Q: What does PBE give for VInTe4 (space group P21/m) (ferromagnetic)?
A: The magnetic moment is 0.24 μB per atom.

Task: estimate the LDA (VWN) result for D03 GaFe3 (AFM, alternating (110) planes).
Answer: magnetic moment 0.00 μB per atom

Task: estimate the PBE+D3(BJ) result for Pt3VSe8 (space group P-3m1) ([1-100] axis strained uniaxially by +1%).
Answer: magnetic moment 0.14 μB per atom

Q: What does PBE+D3(BJ) give for ReZrS2Te2 (space group P-6m2) (remark: doubtful)?
A: The magnetic moment is 0.00 μB per atom.

Q: What does r²SCAN give for Mn2PI (space group P3m1) (remark: not the ground state)?
A: The magnetic moment is 2.20 μB per atom.

Task: estimate the r²SCAN result for K3LuV2O8 (space group P-3m1).
Answer: magnetic moment 0.00 μB per atom

Task: estimate the HSE06 result for Mn3O4 (space group I41/amd) (+1% biaxial strain in the (100) plane) (remark: not the ground state).
Answer: magnetic moment 1.86 μB per atom
In experiments on unstrained Mn3O4 (body-centred tetragonal, I41/amd), the saturation moment per atom is 0.264 μB.

Q: What does revPBE give for NbRuSr2O6 (space group P4/mmm) (at a pressure of 1.5 GPa)?
A: The magnetic moment is 0.00 μB per atom.

Task: estimate the PBEsol result for PbCrO4 (space group Cmmm) (under biaxial strain of -1% in the (001) plane).
Answer: magnetic moment 0.33 μB per atom

Task: estimate the LDA result for Pt3Fe2 (space group R-3m) (under biaxial strain of -1.5% in the (0001) plane).
Answer: magnetic moment 1.17 μB per atom

Task: estimate the PBEsol result for MnP-type FeP (under biaxial strain of +1.5% in the (001) plane).
Answer: magnetic moment 0.00 μB per atom

Q: What does PBEsol give for CrHfN2 (space group P-3m1)?
A: The magnetic moment is 0.60 μB per atom.

Q: What does PBE+rVV10L give for Cr4InAuS8 (space group F-43m) (ferromagnetic)?
A: The magnetic moment is 0.85 μB per atom.

Task: estimate the PBE result for NiP2O6 (space group P-31m) (remark: not the ground state).
Answer: magnetic moment 0.22 μB per atom

Task: estimate the HSE06 result for MnMgF4 (space group Cmmm) ([010] axis strained uniaxially by +1%).
Answer: magnetic moment 0.83 μB per atom

Task: estimate the PBE result for Bi2NiRb2 (space group Cmcm).
Answer: magnetic moment 0.01 μB per atom

Q: What does HSE06 give for CrLiPBr (space group P3m1) (under biaxial strain of +1.5% in the (0001) plane)?
A: The magnetic moment is 0.75 μB per atom.

Task: estimate the r²SCAN+rVV10 result for Cr2OSI2 (space group Pmm2) (at a pressure of 2 GPa).
Answer: magnetic moment 1.00 μB per atom

Task: estimate the PBE+U result for Ag3CoMn3O8 (space group P-1).
Answer: magnetic moment 0.87 μB per atom

Q: What does LDA give for MoV2TaS6 (space group R3)?
A: The magnetic moment is 0.00 μB per atom.

Q: What does PBEsol give for Cr3MgSr4O10 (space group I-4m2)?
A: The magnetic moment is 0.44 μB per atom.

Q: What does r²SCAN give for K2Hf4Cr2O13 (space group C2/m)?
A: The magnetic moment is 0.19 μB per atom.

Task: estimate the revPBE result for CrNaO2 (space group C2/m) (under biaxial strain of +3% in the (001) plane).
Answer: magnetic moment 0.00 μB per atom

Q: What does PBE+U give for Ba3RuMn2O9 (space group Cm)?
A: The magnetic moment is 0.13 μB per atom.